Calculated properties

CIPS (CuInP2S6) (Cc); r²SCAN+rVV10; shear modulus of elasticity: 21 GPa; elastic modulus (E): 52 GPa
SnBaS<sub>3</sub> (Pnma); r²SCAN; shear modulus of elasticity: 27 GPa; elastic modulus (E): 70 GPa
AlTiHfN (P6<sub>3</sub>mc); PBEsol; shear modulus of elasticity: 116 GPa; elastic modulus (E): 280 GPa
TiSeS (P3m1); r²SCAN+rVV10; shear modulus of elasticity: 26 GPa; elastic modulus (E): 63 GPa
Nb<sub>3</sub>C<sub>2</sub>H (Immm); r²SCAN; shear modulus of elasticity: 159 GPa; elastic modulus (E): 395 GPa
In<sub>4</sub>Sc<sub>2</sub>Na<sub>3</sub>K<sub>3</sub>O<sub>12</sub> (P-3m1); r²SCAN; shear modulus of elasticity: 63 GPa; elastic modulus (E): 158 GPa
Hf<sub>4</sub>AlS<sub>8</sub> (F-43m); r²SCAN+rVV10; shear modulus of elasticity: 35 GPa; elastic modulus (E): 92 GPa
Sc17CO6N10 (C2/m); r²SCAN; shear modulus of elasticity: 155 GPa; elastic modulus (E): 370 GPa
orthorhombic YF3 (Pnma); r²SCAN; shear modulus of elasticity: 56 GPa; elastic modulus (E): 145 GPa
YNa<sub>3</sub>Br<sub>6</sub> (P2<sub>1</sub>/c); r²SCAN; shear modulus of elasticity: 9 GPa; elastic modulus (E): 23 GPa
InBa<sub>11</sub>Sb<sub>2</sub>As<sub>7</sub> (Iba2); r²SCAN+rVV10; shear modulus of elasticity: 22 GPa; elastic modulus (E): 53 GPa
ScTmO<sub>3</sub> (R-3); r²SCAN; shear modulus of elasticity: 80 GPa; elastic modulus (E): 208 GPa
Be<sub>2</sub>ZnSe<sub>3</sub> (Cc); r²SCAN+rVV10; shear modulus of elasticity: 46 GPa; elastic modulus (E): 114 GPa
InPSe₂S₂ (C2); r²SCAN+rVV10; shear modulus of elasticity: 13 GPa; elastic modulus (E): 34 GPa
PaTh<sub>3</sub>C<sub>4</sub> (Cmmm); r²SCAN; shear modulus of elasticity: 81 GPa; elastic modulus (E): 205 GPa
Si3C (P-4m2); r²SCAN+rVV10; shear modulus of elasticity: 94 GPa; elastic modulus (E): 228 GPa
BeAl2Te4 (Amm2); r²SCAN+rVV10; shear modulus of elasticity: 13 GPa; elastic modulus (E): 34 GPa
InZn<sub>2</sub>PS<sub>2</sub> (Cmc2<sub>1</sub>); r²SCAN+rVV10; shear modulus of elasticity: 33 GPa; elastic modulus (E): 86 GPa
barium thorium telluride (Ba₂ThTe₄) (Pbam); r²SCAN+rVV10; shear modulus of elasticity: 16 GPa; elastic modulus (E): 41 GPa
Ca<sub>2</sub>BO<sub>3</sub>Cl (P2<sub>1</sub>/c); r²SCAN; shear modulus of elasticity: 33 GPa; elastic modulus (E): 86 GPa
rhombohedral perovskite CuLaO<sub>3</sub>; r²SCAN+U; shear modulus of elasticity: 71 GPa; elastic modulus (E): 187 GPa
CuRb<sub>3</sub>SiTe<sub>4</sub> (P2<sub>1</sub>2<sub>1</sub>2<sub>1</sub>); r²SCAN; shear modulus of elasticity: 6 GPa; elastic modulus (E): 16 GPa
PbCsSb (C2/m); r²SCAN; shear modulus of elasticity: 6 GPa; elastic modulus (E): 15 GPa
ScHO (F-43m); r²SCAN; shear modulus of elasticity: 89 GPa; elastic modulus (E): 226 GPa